According to r2SCAN+U, CrCuO2 in P6_3/mmc (at 600 K) has a frequency below which heat is carried (50%) of 111 cm-1 and a frequency below which heat is carried (90%) of 264 cm-1.
According to r2SCAN+rVV10, SrGaAlSe4 in P4/nbm (at 600 K) has a frequency below which heat is carried (50%) of 43 cm-1 and a frequency below which heat is carried (90%) of 130 cm-1.
At the DFT (r2SCAN) level, Pd2Y2O5 in P4_2/m (at 600 K) shows a frequency below which heat is carried (50%) of 61 cm-1 and a frequency below which heat is carried (90%) of 202 cm-1.
At the r2SCAN+rVV10 level, SnPbTe2 in R3m (at 300 K) shows a frequency below which heat is carried (50%) of 28 cm-1 and a frequency below which heat is carried (90%) of 69 cm-1.
At the DFT (r2SCAN) level, Cs2LiNdB2O6 in Pbcm (at 300 K) shows a frequency below which heat is carried (50%) of 38 cm-1 and a frequency below which heat is carried (90%) of 245 cm-1.
At the DFT (r2SCAN) level, La2OS2 in Pnma (at 600 K) shows a frequency below which heat is carried (50%) of 42 cm-1 and a frequency below which heat is carried (90%) of 117 cm-1.
At the r2SCAN+rVV10 level, Mg2SeBr2 in R-3m (at 300 K) shows a frequency below which heat is carried (50%) of 59 cm-1 and a frequency below which heat is carried (90%) of 123 cm-1.
At the DFT (r2SCAN) level, Li2PdP2O7 in Imma (at 300 K) shows a frequency below which heat is carried (50%) of 57 cm-1 and a frequency below which heat is carried (90%) of 175 cm-1.